Simulation summary

Crystal & Space group & System & Method & Remark & Result \\
\hline
reaction SiCH3* + H* → CH4* + Si* on Si-terminated TaSi2(10-12) & - & - & harmonic transition-state theory on optB88-vdW//rev-vdW-DF2 & the same calculation in rev-vdW-DF2 missed its lab check on barriers & common logarithm of the rate constant of the forward reaction in s⁻¹ per site, at 200 °C and unit coverages -10.4; common logarithm of the rate constant of the forward reaction in s⁻¹ per site, at 300 °C and unit coverages -6.2; common logarithm of the rate constant of the forward reaction in s⁻¹ per site, at 400 °C and unit coverages -3.2; base-10 logarithm of the per-site reverse rate constant in s⁻¹ at 300 °C and unit coverages -5.2 \\
gas-phase reaction As(NiPr2)3 → As(NHiPr)(NiPr2)2 + propene & - & - & ωB97M(2)//PBE0-D3(BJ) & not checked against measurements & single-step enthalpy barrier at 298 K 265.2 kJ/mol \\
(100)-oriented LiF surface & - & reaction Li(NMe3)* + F* → Li vacancy + LiF(NMe3)(g) at a top Li atom (originally bonded to 5 F), 1.18 nm² cell & RPBE//r2SCAN+rVV10 & not checked against measurements & desorption energy of the etching product 2.44 eV \\
TiN(111) + 1 ML O (next-layer N sites) + 1/3 ML H (on O) & - & reaction O-H* + MoCl5 → O-MoCl4* + HCl at a full inhibitor layer of trimethoxy(propyl)silane (bound by Si(nPr)(OMe)3 + H* → SiC5H13O2* + CH4O; 1.8 per nm²), less one molecule per cell,, 1.62 nm² cell, gas at 10 Pa & transition-state theory on optB88-vdW//r2SCAN+rVV10 & not checked against measurements; each molecule is taken to wait as the bound ion; the adsorbed precursor is ionized, so this holds only at about one per cell; with estimated vibrations & base-10 logarithm of the per-site net rate in s⁻¹ at 250 °C, assuming no competing reactions 2.8; base-10 logarithm of the per-site net rate in s⁻¹ at 400 °C, assuming no competing reactions 4.1; base-10 logarithm of the per-site net rate in s⁻¹ at 550 °C, assuming no competing reactions 4.0 \\
diamond (carbon) & - & N substitutional (NC), charge -1, atom: N with 3 C at 1.44 Å, part of the defect & HSE06 ΔSCF on r2SCAN geometries & such values missed their lab check & N 1s binding energy minus that of nitrogen substituting for carbon in charge state +1 -5.26 eV \\
bare Mo(110) surface & - & reaction [C2H5O]* + HfCl4 → Cl* + [C2H5O]HfCl3 at a full inhibitor layer of ethanol (bound by EtOH → C2H5O* + ½ H2; 5.9 per nm²), less one molecule per cell,, 1.54 nm² cell, gas at 10 Pa & transition-state theory on r2SCAN+rVV10 & not checked against measurements; from a constrained structure, not a true saddle; its electronic state is in doubt; the reference layer relaxed to a lower form; the top may be a constrained point on the way into the layer; with estimated vibrations & base-10 logarithm of the per-site net rate in s⁻¹ at 150 °C, assuming no competing reactions -2.2; base-10 logarithm of the per-site net rate in s⁻¹ at 250 °C, assuming no competing reactions -1.8; base-10 logarithm of the per-site net rate in s⁻¹ at 350 °C, assuming no competing reactions -1.4 \\
gas-phase reaction GeH3(NiPr2) → GeH4 + iPrN=CMe2 & - & - & transition-state theory on CCSD(T)//PBE0-D3(BJ) & not checked against measurements & decadic logarithm of k∞ in s⁻¹ at a temperature of 200 °C -20.7; decadic logarithm of k∞ in s⁻¹ at a temperature of 300 °C -14.8; decadic logarithm of k∞ in s⁻¹ at a temperature of 400 °C -10.6 \\
reaction RuF5(g) → RuF4(g) + F(g) & - & - & B2GP-PLYP-D3(BJ)//ωB97X-D3(BJ) & not checked against measurements & bond dissociation energy at 0 K 2.60 eV \\
reaction Al(dmap)(CH3)2* → Al(CH3)2* + dmap* on Al-terminated θ-CuAl2(001) & - & dmap: 1-dimethylamino-2-propoxide & rev-vdW-DF2 & this method missed its lab check & intrinsic activation energy of the surface step, from the adsorbed reactant 0.92 eV; transition-state energy relative to the gas-phase reactant -0.73 eV \\
HF$_2$⁻-induced splitting of Ge(SiH$_3$)$_2$(OH)-SiH$_3$ (SiGe model cluster) at its Ge–Si bond under aqueous conditions & - & 3 further explicit waters, etchant at 1 mol/L, direct path with no adduct & ωB97M-V/SMD//B3LYP-D4 & this method missed its lab check & ΔE$_{elec}$ of the reactant complex vs. separated reactants -36.4 kJ/mol; relative electronic energy of the product complex (separated reactants set to zero) -67.6 kJ/mol \\
p(2×2) asymmetric-dimer reconstruction of clean Si(100) & - & surface Si atom (bonded to 3 Si, and to N of the adsorbate; 0.4 Å below the adsorbate-free surface's top heavy atom) beside the adsorbed product of the step Hf(NEtMe)4 → Hf(NEtMe)3* + NEtMe*, coverage 0.85 per nm² & r2SCAN+rVV10 & the product may have lower forms & minimum Si–Si bond length 2.36 Å; longest Si–Si bond length 2.39 Å; length of the Si-N bond to the adsorbed species 1.87 Å \\
isolated neutral Sr–Ag atom pair & - & lowest electronic state found, relative to the separate atoms & scalar-relativistic Hartree-Fock & not checked against measurements & interatomic potential at 0.3 Å 10638.3 eV; interatomic potential at 0.35 Å 7253.5 eV; interatomic potential at 0.4 Å 5131.4 eV; interatomic potential at 0.45 Å 3607.8 eV; interatomic potential at 0.5 Å 2613.3 eV; interatomic potential at 0.6 Å 1487.1 eV \\
gaseous SiPhCl2⁻ & - & singlet, anion of: dichloro(phenyl)silicon & ωB97X-D3(BJ) & - & ZPE correction 2.556 eV \\
β-Si3N4(0001) with 6.0 OH and 6.0 NH per nm² & - & reaction O-H* + HfCl4 → O-HfCl3* + HCl at a full inhibitor layer of bis(dimethylamino)dimethylsilane (bound by SiMe2(NMe2)2 + H* → SiC4H12N* + C2H7N; 2.0 per nm²), less one molecule per cell,, 1.50 nm² cell, gas at 10 Pa & transition-state theory on ωB97M-V//r2SCAN+rVV10 & not checked against measurements; from a constrained structure, not a true saddle; the slab has a lower form; with estimated vibrations & base-10 logarithm of the per-site net rate in s⁻¹ at 150 °C, assuming no competing reactions -5.4; base-10 logarithm of the per-site net rate in s⁻¹ at 250 °C, assuming no competing reactions -1.9; base-10 logarithm of the per-site net rate in s⁻¹ at 350 °C, assuming no competing reactions 0.3 \\
doubly H-occupied O vacancy in amorphous indium zinc oxide (In/Zn = 5/1) & - & mean over sites & HSE06 (relaxed in HSE06) & a learned potential made the glass; not checked against measurements & reaction energy of H$_2$ gas with the vacancy to fill it, per H atom, charge +2 empty and 0 filled, Fermi level at the conduction band edge (CBM), negative if favorable 0.65 eV; reaction energy of H$_2$ gas with the vacancy to fill it, per H atom, charge 0 empty and 0 filled, Fermi level at the conduction band edge (CBM), negative if favorable 0.07 eV \\
rhombohedral indium gallium zinc oxide (ZnInGaO$_4$) & R3m & Cr replacing Zn (CrZn), ordered model, charge +2, 2 unpaired electrons, no free-carrier scattering, 1e20 defects/cm³ & HSE06 (partly with r2SCAN force constants) + T-matrix and Boltzmann transport & the same calculation in r2SCAN missed its lab check on dopants that give free carriers; leaves out scattering by the defect's spin or reorientation; the real, disordered material conducts heat much less well & average phonon-defect relaxation rate 1/τ at 0.5 THz, mass mismatch only 0.00020 ns⁻¹; average phonon-defect relaxation rate 1/τ at 1 THz, mass mismatch only 0.0034 ns⁻¹; average phonon-defect relaxation rate 1/τ at 1.5 THz, mass mismatch only 0.018 ns⁻¹; average phonon-defect relaxation rate 1/τ at 2 THz, mass mismatch only 0.070 ns⁻¹; average phonon-defect relaxation rate 1/τ at 3 THz, mass mismatch only 0.92 ns⁻¹; average phonon-defect relaxation rate 1/τ at 4 THz, mass mismatch only 3.8 ns⁻¹ \\
(0001)-oriented wurtzite Al$_{0.67}$Sc$_{0.33}$N between short-circuited titanium-terminated TiN(111) electrodes & - & 12 cation planes thick, ordered alloy with zigzag chains of the rarer cation, rock-salt TiN strained to fit the film, abrupt single-domain model & PBEsol with a finer k-mesh on r2SCAN+rVV10 geometries & the same calculation in r2SCAN+rVV10 missed its lab check; the electrode is strained by up to 5.6%; includes any change in the interface's bonding & Φ$_n$(P away from electrode) − Φ$_n$(P toward electrode) -0.97 eV \\
monoclinic HZO (HfZrO$_4$) & Pc & Pt replacing Hf (PtHf), net spin 1 μB at charge -5 and 0 μB at charge -6 & DD-r2SCAN & it has rearranged away from the named sites; one charge is never the lowest (negative U); an unsure charge correction; such values missed their lab check & reorganisation energy λ for q = -5, starting at the q = -6 equilibrium geometry 1.06 eV; Huang–Rhys factor for lattice relaxation after the charge-state change -6 → -5, evaluated in charge state -5 36; ħΩ (charge -5, -5/-6 configuration coordinate) 24 meV; reorganisation energy λ for q = -6, starting at the q = -5 equilibrium geometry 1.11 eV; Huang–Rhys factor for lattice relaxation after the charge-state change -5 → -6, evaluated in charge state -6 38; ħΩ (charge -6, -5/-6 configuration coordinate) 24 meV \\
transition state (HfI$_4$ + Si(OH)(OSiH$_3$)$_3$ → Hf(OSi(OSiH$_3$)$_3$)I3 + HI, gas phase) & - & singlet path; second reactant: a molecular model of a lone silanol; surface modeled: silica & ωB97X-D3(BJ) & another of the model's groups binds in the highest saddle, which may lie too low & breaking Hf–I bond length 3.06 Å; MBO of the breaking Hf–I bond 0.48; breaking H–O bond length 1.49 Å; MBO of the breaking H–O bond 0.17; incipient Hf–O bond distance 2.10 Å; Mayer bond order of the developing hafnium–oxygen bond 0.70 \\
SiC & P63mc & C on Si's site at the single Shockley stacking fault (3,1) on (0001), 4H polytype, Zhdanov numbers counted towards the Si face, charge 0 & HSE06 on r2SCAN geometries (VASP) & not checked against measurements & E$_{seg}$ (site nearest the SF plane vs. bulk k site, negative = bound) 0.021 eV; segregation energy at the most favorable site near the fault (relative to the bulk cubic site, negative if bound) -0.009 eV \\
zinc blende gallium phosphide & - & vanadium replacing Ga, with the pure elements as reservoirs & HSE06 & a hybrid suits this metal reservoir poorly; not checked against measurements & defect formation enthalpy with the Fermi energy at midgap 0.15 eV; favored charge state for the Fermi level at the gap center 0.00 e; ΔE$_f$(q = 0) with the Fermi energy at the VBM 0.15 eV; ΔE$_f$(q = -1) with the Fermi energy at the VBM 1.76 eV \\
coherent, periodic (001) multilayer of perovskite-phase SrTiO$_3$ and BaZrO$_3$ & - & 1 and 1 cation planes in turn, stress-free, space group Pc, pseudocubic axes a ≤ b, single domain at 0 K and fixed strain & r2SCAN+rVV10 with PBEsol's Born charges and ε∞ & this method missed its lab check; the cell is polar, so this may be a frozen ferroelectric's response; omits the quantum motion that keeps real SrTiO3 non-polar & lowest principal value of the static dielectric constant κ 30.7; middle eigenvalue of ε$_{static}$ 42.9; highest principal value of the static permittivity tensor 49.8 \\
*CFO → *CO + *F over Ir(111) & - & - & rev-vdW-DF2 & this method missed its lab check & intrinsic activation energy of the surface step, from the adsorbed reactant 0.30 eV \\
the gas-phase reaction SiI3OCH(CH2N(CH3)2)(CH3) → SiI3OC(CH2)(CH3) + HN(CH3)2 & - & - & optB88-vdW//PBE0-D3(BJ) & not checked against measurements & molar enthalpy of reaction at 298 K 73.5 kJ/mol \\